According to DFT (r2SCAN), an indium-on-phosphorus antisite (InP) in zinc-blende indium monophosphide (space group F-43m) (net spin 2 μB at charge 0 and 1 μB at charge -1) has a mass-weighted lattice relaxation ΔQ between the 0 and -1 charge states of 3.28 amu^½ Å and a maximum atomic displacement between charge states 0 and -1 of 0.16 Å.

At the DFT (r2SCAN) level, a tin-for-zinc substitution next to hydrogen at an interstitial site (Sn_Zn–H_i) in wurtzite zinc monoxide (net spin 0 μB at charge +3 and 1 μB at charge +2, in a metastable form at charge +3) (remark: one charge is never the lowest (negative U); the pair isn't bound at some charges) shows a mass-weighted lattice relaxation ΔQ between the +3 and +2 charge states of 6.52 amu^½ Å and a maximum atomic displacement between charge states +3 and +2 of 1.39 Å.